Calculated properties

When ordered RbZn₀.₅Cd₀.₅As [P4̄m2] is calculated with M06-SX, the calculated min. direct gap is 0.677 eV.